Computed values

Formula & Space group & System & Functional & Remark & Result \\
\hline
BaTiF$_{5}$ & C2/c, monoclinic & neutral vacant F site ($\mathrm{Va_{F}}$) (site 2 of 3), 42 atoms/cell & PBEsol+U & - & total magnetic moment per cell 7 μB; maximum site-projected spin moment 1.705 μB \\
RhTeBr & - & neutral vacant Te site ($\mathrm{Va_{Te}}$) in a sheet, 36 atoms/cell & DFT (r2SCAN) & doubtful: the moment doesn't fit the electron count, so bands are partly filled on this k-mesh & total magnetic moment per cell 1 μB; maximum site-projected spin moment 0.464 μB \\
Al$_{3}$AsSb$_{2}$ & P6$_{3}$mc, hexagonal & neutral interstitial Sb ($\mathrm{Sb_{i}}$), 48 atoms/cell & TASK & doubtful: the moment doesn't fit the electron count, so bands are partly filled on this k-mesh & total magnetic moment per cell 0.850 μB; maximum site-projected spin moment 0.060 μB \\
LiNbO3-type LiTaO$_{3}$ & - & Ga on the Ta site ($\mathrm{Ga_{Ta}}$), with 25% gallium & r²SCAN+D3(BJ)-ATM & - & total magnetic moment per cell 2 μB; maximum site-projected spin moment 0.610 μB \\
GdSeO$_{3}$Cl & Pnma, orthorhombic & N on the O site ($\mathrm{N_{O}}$) (2-fold site), 1 out of 12 & rMS-RPBEl & - & total magnetic moment per cell 29 μB; maximum site-projected spin moment 6.818 μB \\
Cd$_{6}$S$_{5}$Se & P1, triclinic & P on the S site ($\mathrm{P_{S}}$) (site 5 of 5), 1 out of 10 & DFT (PBEsol) & doubtful & total magnetic moment per cell 0.218 μB; maximum site-projected spin moment 0.049 μB \\
Gd$_{3}$CoAlS$_{7}$ & P6$_{3}$, hexagonal & neutral vacant S site ($\mathrm{Va_{S}}$) (site 3 of 3), 24 atoms/cell & DFT (PBEsol) & - & total magnetic moment per cell 44 μB; maximum site-projected spin moment 6.907 μB \\
Mg$_{3}$CdZn$_{2}$Te$_{6}$ & P1, triclinic & Sb on the Te site ($\mathrm{Sb_{Te}}$) (site 5 of 6), 1 out of 24 & DFT (r2SCAN) & - & total magnetic moment per cell 1 μB; maximum site-projected spin moment 0.286 μB \\
NpOSe & P4/nmm, tetragonal & neutral vacant Se site ($\mathrm{Va_{Se}}$), 24 atoms/cell & HSEsol & - & total magnetic moment per cell 26 μB; maximum site-projected spin moment 3.139 μB \\
KBaSb & P31m, trigonal & neutral vacant Ba site ($\mathrm{Va_{Ba}}$), 27 atoms/cell & DFT (PBEsol) & doubtful: the moment doesn't fit the electron count, so bands are partly filled on this k-mesh & total magnetic moment per cell 1.012 μB; maximum site-projected spin moment 0.238 μB \\
β-CuCNS & P6$_{3}$mc, hexagonal & Bi on the S site ($\mathrm{Bi_{S}}$), 1 out of 8 & OFR2 & doubtful & total magnetic moment per cell 0.187 μB; maximum site-projected spin moment 0.047 μB \\
Zr3GeO8 & I-42m & Be substituting for Ge, 1 in 4 & r²SCAN+D3(BJ) & - & total magnetic moment per cell 2 μB; maximum site-projected spin moment 0.429 μB \\
Zr$_{6}$O$_{11}$ & Pmm2, orthorhombic & Nb on the Zr site ($\mathrm{Nb_{Zr}}$) (site 3 of 6), with 8.33% niobium & DFT (r2SCAN) & - & total magnetic moment per cell 1 μB; maximum site-projected spin moment 0.540 μB \\
InAl3P2As2 & Amm2 & neutral Al vacancy (site 1 of 2), 32-atom cell & DFT (PBEsol) & doubtful & total magnetic moment per cell 0.173 μB; maximum site-projected spin moment 0.013 μB \\
Fe3Pd13 & Amm2 & Ag substituting for Pd (site 3 of 7), 1 in 26 & DFT (PBEsol) & doubtful & total magnetic moment per cell 27.52 μB \\
YInAl$_{6}$N$_{8}$ & Pm, monoclinic & neutral vacant Al site ($\mathrm{Va_{Al}}$) (site 2 of 6), 32 atoms/cell & DFT (PBEsol) & - & total magnetic moment per cell 1.017 μB; maximum site-projected spin moment 0.485 μB \\
Bi$_{2}$Se$_{2}$Te & - & P on the Se site ($\mathrm{P_{Se}}$) (6-fold site) in a sheet, 1 out of 14 & DFT (PBEsol) & doubtful & total magnetic moment per cell 0.492 μB; maximum site-projected spin moment 0.098 μB \\
chalcostibite CuSbS$_{2}$ & - & Ti on the Cu site ($\mathrm{Ti_{Cu}}$), with 12.5% titanium & DFT (r2SCAN) & doubtful: the moment doesn't fit the electron count, so bands are partly filled on this k-mesh & total magnetic moment per cell 0.778 μB; maximum site-projected spin moment 0.609 μB \\
anatase (titania) & - & potassium on the titanium site, substitution level 1/10 & LDA+U & doubtful & total magnetic moment per cell 2.573 μB; maximum site-projected spin moment 0.498 μB \\
zinc-blende MgSe & - & Ni on the Mg site ($\mathrm{Ni_{Mg}}$), 1 out of 27 & DFT (PBEsol) & - & total magnetic moment per cell 2 μB; maximum site-projected spin moment 1.235 μB \\
ThPbI$_{6}$ & P$\bar{3}$1c, trigonal & Se on the I site ($\mathrm{Se_{I}}$), 1 out of 24 & N12 & - & total magnetic moment per cell 1.001 μB; maximum site-projected spin moment 0.348 μB \\
FeCoAl & P3m1, trigonal & neutral vacant Fe site ($\mathrm{Va_{Fe}}$) (8-fold site), 36 atoms/cell & DFT (PBEsol) & doubtful & total magnetic moment per cell 26.15 μB \\
CdHgZn$_{2}$S$_{4}$ & Pm, monoclinic & Cu on the Cd site ($\mathrm{Cu_{Cd}}$), 1 out of 4 & DFT (r2SCAN) & - & total magnetic moment per cell 0.991 μB; maximum site-projected spin moment 0.364 μB \\
KC & I4$_{1}$/acd, tetragonal & P on the C site ($\mathrm{P_{C}}$), 1 out of 16 & r²SCAN+D4 & - & total magnetic moment per cell 1 μB; maximum site-projected spin moment 0.240 μB \\